Calculated properties

[r2SCAN+rVV10] non-defective Al-O bond near the Al2O3-on-GaN(0001) interface, 1.1 Å into the amorphous Al2O3 from interface 2, the N face, (000-1), of GaN against Al2O3, total charge 0, reaction: Al-O + H2 → Al-H + H-O (remark: one path at one site in one model; not checked against measurements): energy of the initial state with respect to the neutral site plus free H2 = 0.65 eV, energy of the transition state with respect to the neutral site plus free H2 = 2.42 eV, energy of the final state with respect to the neutral site plus free H2 = 2.10 eV
[r2SCAN] V_O near the a-HfO2/a-SiO2 interface, model 2, 1.8 Å into the amorphous HfO2 from interface 1, total charge 0, reaction: among the atoms of the O vacancy + H2, a step that breaks Hf-O, Hf-O, Hf-H, Hf-H, Hf-O and Hf-O and forms Hf-H, Hf-H, Hf-O and Hf-H (remark: one path at one site in one model; not checked against measurements): energy of the initial state with respect to the neutral site plus free H2 = -1.02 eV, energy of the final state with respect to the neutral site plus free H2 = -1.77 eV
[RPBE] regular Si-N bond near the interface of nitrided SiO2 on Si(110), 0.2 Å into the amorphous SiO2 from interface 1, total charge 0, reaction: Si-N + H2 → Si-H + H-N (remark: one path at one site in one model; may include a change elsewhere in the stack; not checked against measurements): energy of the initial state with respect to the neutral site plus free H2 = 1.44 eV, energy of the transition state with respect to the neutral site plus free H2 = 2.44 eV, energy of the final state with respect to the neutral site plus free H2 = 0.70 eV